Computed values

optB86b-vdW gives a bilayer of SnSSe (S-Sn-Se from the bottom) on GaSe midway between AbbA BcA and AbbA CaB stacking (sites lettered from the bottom, anions in capitals, strained to a common lattice) (remark: not checked against measurements; sensitive to the choice of valence shells) an energy measured from the AbbA BcA stacking sequence of 21.56 meV per unit cell and a van der Waals gap (distance between facing atomic planes) of 3.173 Å.

optB86b-vdW predicts that a parallel bilayer of CdCl2 on GaSe midway between AbbA BcA and AbbA CaB stacking (sites lettered from the bottom, anions in capitals, strained to a common lattice) (remark: not checked against measurements; sensitive to the choice of valence shells) has an energy measured from the AbbA BcA stacking sequence of 12.79 meV per unit cell and a van der Waals gap (distance between facing atomic planes) of 3.228 Å.